Calculated properties

| crystal | symmetry | method | lowest zone-center optical phonon frequency (negative if imaginary) [1/cm] |
|---|---|---|---|
| Zn3Pb5Se4Te4 | #8 | PET-OMat-S (machine-learned potential) | -29.62 |